gaseous VS (name: vanadium monosulfide) was studied in PBE0-D3(BJ)//ωB97X-D3(BJ) (remark: not checked against measurements; a ground state's spin is unsure), where its adiabatic electron affinity equals 1.18 eV and its anion vertical detachment energy equals 1.22 eV.